First-principles data

1. initially clean monoclinic WO₃(001) with 3.7 O per nm² each replaced by 2 F, 1.08 nm² surface cell: r2SCAN+rVV10 (remark: a rebuilt layer, which a real surface needn't reach) number of broken back bonds in the cell 1